r²SCAN+rVV10 gives Ba3LaSb2 (space group Immm) a magnetic moment per atom of 0.00 μB/atom.
r2SCAN meta-GGA predicts that Li2CaSn2Te4 (space group R-3m) has a bulk modulus K of 37 GPa.
the study of a defect (r²SCAN, against HSE06's band edges) predicts that the In_Cd defect in LiCu₃Cd₆Ga₄S₁₄ (space group C2) has a mid-gap defect formation energy in the most favourable chemical-potential limit of -1.18 eV.
r2SCAN meta-GGA gives the (001) facet of LiCu₃ (space group I4/mmm) a surface formation energy of 1.36 J/m^2.
HSE06 hybrid DFT predicts that CaBiZnVO₆ (space group Ama2) has a theoretical minimum direct band gap of 4.29 eV.
r2SCAN meta-GGA predicts that NbZn₂Al (space group P4₂/mmc) has a magnetic moment per atom of 0.00 μB/atom.
r2SCAN meta-GGA predicts that Ni5Zn3B2 (space group P4/mbm) has a mass density of 8.22 g/cc, a decomposition energy (negative if stable) of 49 meV/atom, an atomization energy per atom of 4.24 eV per atom and a density of states at the Fermi level of 0.48 per eV per atom.
r2SCAN meta-GGA gives Ca₃Mg₂Ge₂WO₁₂ (space group I4₁/acd) a mass density of 4.72 g/cc and an atomization energy per atom of 5.68 eV per atom.
r2SCAN meta-GGA gives TaIr₇ (space group P3̄m1) (treated as non-magnetic) a mass density of 21.81 g/cc, an atomization energy per atom of 7.57 eV per atom and a density of states at the Fermi level of 0.711 per eV per atom.
a search for surface states (r²SCAN) gives Be₂Ga₅P₅Se₂ (space group Imm2) a theoretical band gap of the surface at the semilocal level of 1.91 eV.
derived from HSE06, and from the study of self-trapping (r²SCAN, with the carrier's self-interaction removed), with any spin-orbit correction gives K₂(SH)(SeH) (space group Pm) a theoretical separation of the self-trapped hole level from the CBM (any SOC correction included in the gap) of 1.71 eV.
r2SCAN meta-GGA predicts that the (101̄0) facet of B4 magnesium selenide has a surface formation energy of 0.50 J/m^2.